DFT results

Calculations on CsRbS (space group P63/mmc) with PBEsol yield a mean electronic dielectric constant ε∞ of 4.202, a long-wavelength index of refraction (isotropic average) of 2.050 and a Δn (ne − no) of -0.056.
Calculations on cubic antiperovskite Ni3InC with PBEsol (remark: without LO-TO splitting) yield an ω_max(Γ) of 573 cm^-1.
With r²SCAN, we obtain for Cu1 Y1 Zr2 (space group P4mm) a DOS near EF (about ±0.2 eV) of 0.977 states/eV per atom, a Fermi-surface average of vF of 2.418 10⁵ m/s, a Drude plasma energy ħω_p averaged over directions of 3.120 eV, an intraband plasma energy for polarisation parallel to the basal plane of 3.537 eV, a (ρλ)_avg over directions of 16.18 10⁻¹⁶ Ω m² and a (ρλ)_ab of 12.54 10⁻¹⁶ Ω m².
With PET-OMAD-S (machine-learned potential), we obtain for Cd1 Cu2 Mg3 (space group P4/mmm) a heat of formation of -0.09 eV per atom.
With r²SCAN, we obtain for As1 Ga3 N2 (space group P3m1) (-1% (10-10) biaxial strain) a DOS near EF (about ±0.4 eV) of 0.074 states/eV per atom, a strain-induced change in total energy of 2.402 meV atom⁻¹ and a mean in-plane stress σ∥ (positive = tensile) of -2.613 GPa.
With PBEsol, we obtain for Ag1 Bi1 Ge1 (space group P3m1) (lattice parameters set to AuGeBi values) a mean nearest-neighbour (NN) spacing of 2.748 Å and a mean distance between the silver site and the 6 closest atoms of 2.814 Å.
Calculations on As1 In4 Sb3 (space group P3m1) with LDA+SOC yield a calculated Eg of 0.00 eV.
Calculations on Cu2 Se4 Zn1 Zr1 (space group I-42m) with r²SCAN (remark: without LO-TO splitting) yield an ω_max(Γ) of 262 cm^-1.
With PET-OMat-S (machine-learned potential), we obtain for Ir1 Pt3 Si2 (space group Cm) a bulk modulus B of 219 GPa.
Calculations on Cd1 Hg1 Mg2 Te6 Zn2 (space group P2) with PBEsol yield a hole effective mass (harmonic mean over directions) of 0.334 m₀, a maximum zone-centre phonon frequency ω_max of the modelled cell of 265.4 cm^-1 and a formation energy referenced to the P2 phases of MgCdZnTe3 and MgHgZnTe3 of 0.021 meV atom⁻¹.
Calculations on La3 P4 Y1 (space group Pm-3m) with r²SCAN yield a density of 4.890 g cm⁻³, a mean nearest-neighbour (NN) spacing of 2.990 Å, a length of lattice vector a of 5.979 Å, a La–neighbour distance averaged over the 6 closest atoms of 2.990 Å and an Y–neighbour distance averaged over the 6 closest atoms of 2.990 Å.
Calculations on C1 Mg1 Ni1 Rh2 (space group P4/mmm) with PBEsol yield a DOS near EF (about ±0.2 eV) of 0.278 states/eV per atom.